Simulation summary

compound & symmetry & system & functional & remark & result \\
\hline
film of HfO$_2$ on SiO$_2$-covered Si(110) & - & Hf atom (bonded to 5 O at 1.94 to 2.12 Å; 0.5 Å into the amorphous SiO2 from the SiO2/HfO2 interface nearest the channel's lower face) in a stack & PBEsol ΔSCF on HSE06 geometries & atoms' shifts narrowly missed their lab check; one small model of the interface; a final state kept from drawing electrons into an empty level; the frozen core made Hf's shifts 21% too large in test molecules; includes this model's interface dipole & hafnium 4f binding energy minus its average over the interior of the amorphous HfO$_2$ layer -0.04 eV; initial-state contribution to the Hf 4f core-level shift relative to the mean line inside the amorphous HfO$_2$ -0.40 eV; Hf 4f binding-energy shift due to final-state effects (reference: average line inside the amorphous HfO$_2$ film) 0.36 eV \\
monoclinic HfO$_2$ & P2$_1$/c & defect pair of titanium on the hafnium site and an oxygen interstitial (Ti$_\text{Hf}$–O$_\text{i}$), charge +2, atom: Hf with 8 O at 2.06 to 2.70 Å, 2.7 Å from the defect & HSE06 ΔSCF on r2SCAN geometries & such values missed their lab check, which had only other elements; the frozen core may make Hf's shifts 10 to 20% too large & Hf 4f core-level shift relative to the perfect crystal 0.40 eV \\
HfZrO$_4$ & Pc & nitrogen at an interstitial site (N$_\text{i}$), polar orthorhombic phase, Hf and Zr in alternate (001) planes, charge +1, atom: Hf with 6 O at 2.06 to 2.24 Å and 1 N at 2.17 Å, 2.2 Å from the defect & HSE06 ΔSCF on r2SCAN geometries & such values missed their lab check, which had only other elements; the frozen core may make Hf's shifts 10 to 20% too large & Hf 4f core-level shift relative to the perfect crystal -0.12 eV \\
(001)-oriented monoclinic HfO$_2$ on amorphous SiO$_2$ & - & Hf atom (bonded to 5 O at 2.04 to 2.17 Å and 1 Si at 2.79 Å; 2.1 Å from the defect's centre; 1.2 Å into the monoclinic HfO2 from the interface) at an O vacancy (charge 0; 0.5 Å into the monoclinic HfO2 from the interface) in a stack & PBEsol ΔSCF on HSE06 geometries & atoms' shifts narrowly missed their lab check; one small model of the interface; the frozen core made Hf's shifts 21% too large in test molecules & ΔBE of Hf 4f (reference: mean line inside monoclinic HfO$_2$, defect absent) 0.12 eV; initial-state part of the Hf 4f XPS chemical shift, measured from the mean line position within the monoclinic HfO$_2$ with the defect absent 0.21 eV; Hf 4f ΔBE, final-state part (ref. mean line inside defect-free m-HfO$_2$) -0.09 eV \\
TiN(001)/a-HfO$_2$/TiN(001) stack & - & Hf atom (bonded to 5 O at 2.05 to 2.48 Å and 1 N at 2.33 Å; 1.8 Å from the defect's centre; 2.4 Å into the amorphous HfO2 from the electrode's outer plane) at an O vacancy (2.0 Å into the amorphous HfO2 from the electrode's outer plane) in a stack & LAK ΔSCF on r2SCAN geometries & atoms' shifts narrowly missed their lab check; one small model of the interface; the stack has a lower, rebuilt form; without the defect, a final state screened by an electron from the metal, up to 1 eV under the poorly screened one; the frozen core made Hf's shifts 21% too large in test molecules & defect-induced shift in the Hf 4f binding energy of the same atom -0.90 eV \\
o-phase Hf$_{0.5}$Zr$_{0.5}$O$_2$(100) on an amorphous Al$_2$O$_3$ layer & - & Hf atom (bonded to 7 O at 2.04 to 2.29 Å; 6.4 Å into the orthorhombic Hf0.5Zr0.5O2 from the interface) in a stack & HSE06 ΔSCF & atoms' shifts narrowly missed their lab check; one small model of the interface; the alloy is an ordered stand-in; the frozen core made Hf's shifts 21% too large in test molecules & Hf 4f binding energy shift with respect to the average peak position within the orthorhombic Hf$_{0.5}$Zr$_{0.5}$O$_2$ 0.01 eV \\
monolayer WS$_2$ capped with amorphous HfO$_2$ & - & Hf atom (bonded to 8 O at 2.06 to 2.30 Å; 5.7 Å into the amorphous HfO2 from the interface) in a stack & HSE06 ΔSCF on HSE06+D3(BJ) geometries & atoms' shifts narrowly missed their lab check; one small model of the interface; the frozen core made Hf's shifts 21% too large in test molecules & hafnium 4f binding energy minus its average over the interior of the amorphous HfO$_2$ layer 0.03 eV \\
amorphous HfO$_2$/amorphous InGaZn$_4$O$_7$ heterostructure & - & Hf atom (bonded to 8 O at 2.05 to 2.49 Å; 5.9 Å into the amorphous HfO2 from the interface) in a stack & HSE06 ΔSCF & atoms' shifts narrowly missed their lab check; one small model of the interface; the frozen core made Hf's shifts 21% too large in test molecules & hafnium 4f binding energy minus its average over the interior of the amorphous HfO$_2$ layer -0.32 eV \\
amorphous HfO$_2$/amorphous Al$_2$O$_3$ heterostructure & - & Hf atom (bonded to 6 O at 1.98 to 2.22 Å; 2.3 Å from the defect's centre; 3.7 Å into the amorphous HfO2 from the interface) at an O vacancy (charge +2; 4.1 Å into the amorphous HfO2 from the interface) in a stack & HSE06 ΔSCF & atoms' shifts narrowly missed their lab check; one small model of the interface; the frozen core made Hf's shifts 21% too large in test molecules & Hf 4f chemical shift from the average binding energy in the bulk-like region of the amorphous HfO$_2$ in the absence of the defect 0.58 eV \\
HfO2 on GaAs(110) & - & Hf atom (bonded to 6 O at 2.03 to 2.13 Å; 4.1 Å into the amorphous HfO2 from the interface) in a stack & HSE06 ΔSCF & atoms' shifts narrowly missed their lab check; one small model of the interface; the frozen core made Hf's shifts 21% too large in test molecules & hafnium 4f binding energy minus its average over the interior of the amorphous HfO$_2$ layer -0.31 eV \\
o-phase Hf$_{0.5}$Zr$_{0.5}$O$_2$(100) on an amorphous SiO$_2$ layer & - & Hf atom (bonded to 7 O at 1.94 to 2.31 Å; 3.8 Å from the defect's centre; 1.4 Å into the orthorhombic Hf0.5Zr0.5O2 from the interface) at interstitial H (charge +1; 1.4 Å into the amorphous SiO2 from the interface) in a stack & PBEsol ΔSCF on HSE06 geometries & atoms' shifts narrowly missed their lab check; one small model of the interface; the alloy is an ordered stand-in; the frozen core made Hf's shifts 21% too large in test molecules & core-level Hf 4f binding-energy shift (relative to the mean line inside the orthorhombic Hf0.5Zr0.5O2 without the defect) 0.15 eV; initial-state part of the Hf 4f shift (relative to the mean line inside the orthorhombic Hf0.5Zr0.5O2 without the defect) 0.05 eV; final-state term of ΔE$_B$(Hf 4f) relative to the mean E$_B$ inside defect-free orthorhombic Hf$_{0.5}$Zr$_{0.5}$O$_2$ 0.10 eV \\
amorphous HfO$_2$/amorphous In$_3$GaZn$_2$O$_8$ heterostructure & - & Hf atom (bonded to 6 O at 2.02 to 2.25 Å; 0.1 Å into the amorphous In3GaZn2O8 from the interface) in a stack & HSE06 ΔSCF & atoms' shifts narrowly missed their lab check; one small model of the interface; the frozen core made Hf's shifts 21% too large in test molecules; includes this model's interface dipole & hafnium 4f binding energy minus its average over the interior of the amorphous HfO$_2$ layer 0.47 eV \\
HfO$_2$ on the In-terminated (001) face of InAs & - & Hf atom (bonded to 5 O at 2.00 to 2.11 Å and 1 H at 2.13 Å; 1.9 Å into the amorphous HfO2 from the interface) in a stack & HSE06 ΔSCF & atoms' shifts narrowly missed their lab check; one small model of the interface; the frozen core made Hf's shifts 21% too large in test molecules & hafnium 4f binding energy minus its average over the interior of the amorphous HfO$_2$ layer -0.46 eV \\
amorphous HfO2 on monolayer MoS2 & - & Hf atom (bonded to 6 O at 2.05 to 2.23 Å; 2.4 Å from the defect's centre; 5.5 Å into the amorphous HfO2 from the interface) at an O vacancy (charge +2; 6.1 Å into the amorphous HfO2 from the interface) in a stack & PBEsol ΔSCF on HSE06+D3(BJ) geometries & atoms' shifts narrowly missed their lab check; one small model of the interface; includes a wider rearrangement of the stack; the frozen core made Hf's shifts 21% too large in test molecules & defect-induced shift in the Hf 4f binding energy of the same atom 0.69 eV; Hf 4f binding-energy shift excluding final-state screening, vs. the same atom with no defect 0.73 eV; Hf 4f chemical shift due to final-state effects, relative to the same atom in the defect-free system -0.04 eV \\
W(110)/monoclinic HfO$_2$(010)/W(110) with an excess of 5.6 O atoms nm⁻² & - & Hf atom (bonded to 7 O at 2.02 to 2.22 Å; 3.3 Å into the monoclinic HfO2(010) from the electrode's outer plane) in a stack & LAK ΔSCF on r2SCAN geometries & atoms' shifts narrowly missed their lab check; one small model of the interface; the shift's zero is unsure by a few tenths of an eV; the frozen core made Hf's shifts 21% too large in test molecules & ΔBE(Hf 4f) vs. the mean in monoclinic HfO$_2$(010) at 3–5.5 Å from the metal -0.35 eV \\
amorphous HfO$_2$/amorphous In$_2$O$_3$ heterostructure & - & Hf atom (bonded to 5 O at 1.97 to 2.46 Å and 1 N at 2.05 Å; bonded to the added N; 0.9 Å into the amorphous HfO2 from the interface) at an O vacancy with added NH (charge +4; 1.3 Å into the amorphous In2O3 from the interface) in a stack & HSE06 ΔSCF & atoms' shifts narrowly missed their lab check; one small model of the interface; includes a wider rearrangement of the stack; atoms move off their sites; the passivant doesn't stay bonded at the defect; the frozen core made Hf's shifts 21% too large in test molecules & Hf 4f chemical shift from the average binding energy in the bulk-like region of the amorphous HfO$_2$ in the absence of the defect 0.39 eV \\
c-In$_2$O$_3$ & - & defect pair of hafnium on the indium site and an oxygen interstitial (Hf$_\text{In}$–O$_\text{i}$), charge -1, on the In site with 6 O at 2.13 to 2.23 Å, atom: Hf with 7 O at 2.02 to 2.34 Å, part of the defect & HSE06 ΔSCF on r2SCAN geometries & such values missed their lab check, which had only other elements; the frozen core may make Hf's shifts 10 to 20% too large & Hf 4f XPS chemical shift vs. Hf on the In site (q = +1) -1.13 eV \\
InGaZnO$_4$ & P2/m & defect pair of hafnium on the indium site and zinc on the gallium site (HfIn–ZnGa), Ga and Zn ordered in rows, charge 0, on the In site with 6 O at 2.17 to 2.23 Å, atom: Hf with 7 O at 2.07 to 2.35 Å, part of the defect & r2SCAN ΔSCF & such values missed their lab check, which had only other elements; the frozen core may make Hf's shifts 10 to 20% too large & Hf 4f XPS chemical shift vs. Hf on the Ga site (q = +1) -0.07 eV; Hf 4f BE shift due to initial-state effects, relative to the Hf-on-Ga defect at q = +1 0.00 eV; Hf 4f XPS shift due to final-state effects (referenced to hafnium substituting for gallium in the +1 charge state) -0.07 eV \\
HfO$_2$ on (0001)-oriented GaN & - & Hf atom (bonded to 8 O at 2.09 to 2.74 Å; 3.0 Å into the amorphous HfO2 from the interface at the N face (000-1) of GaN) in a stack & PBEsol ΔSCF on HSE06 geometries & atoms' shifts narrowly missed their lab check; one small model of the interface; the frozen core made Hf's shifts 21% too large in test molecules & hafnium 4f binding energy minus its average over the interior of the amorphous HfO$_2$ layer 0.60 eV; initial-state contribution to the Hf 4f core-level shift relative to the mean line inside the amorphous HfO$_2$ 0.67 eV; Hf 4f binding-energy shift due to final-state effects (reference: average line inside the amorphous HfO$_2$ film) -0.07 eV \\